First-principles data

formula; symmetry; case; functional; remark; net magnetization [μ_B/atom]
Co5Ni2; -; (001) film, about 11 Å thick ({210} on the underlying cubic axes), with Cu for the outermost Co; DFT-PBEsol; -; 1.13
VPt₂SSe₅; Cm; two-dimensional structure, 2 layers; rVV10; -; 0.11
HfIrCoIn; Imm2; -; DFT-PBEsol; -; 0.25
Mn₈N; Fm-3m; -; BEEF-vdW; doubtful; 0.05
Rb₂RuCl₄Br₂(100); I4/mmm; 3.6 Å film; DFT (r2SCAN); -; 0.22
PdFeCu₃Ni₂; P1; -; BEEF-vdW; -; 0.55
Pt₄Ni₃Sn(100); I4/mmm; 3.9 Å film; PBEsol+SOC; -; 0.31
Fe₂IrRh₆(001); C2/m; 12.9 Å film; BEEF-vdW; -; 0.69
Hf₂VS₄Se₂; C2/m; -; DFT (LDA); -; 0.12
manganese dioxide; -; thin film exposing the (001) face, about 10 Å thick, with S for the outermost O; DFT (r2SCAN); -; 1.00
NiAgCu₄(11-20); P-3m1; 7.8 Å film; HISS; -; 0.16
manganese gallate(110); C2/m; 14.3 Å film; DFT-PBEsol; not the ground state; 0.71